Calculated properties

SrLa2ZrO6 [#148] | LDA | directionally averaged hole effective mass (harmonic mean): 1.735 m0
Ti4Pt4Ge3Si [#38] | r2SCAN | directionally averaged hole effective mass (harmonic mean): 0.632 m0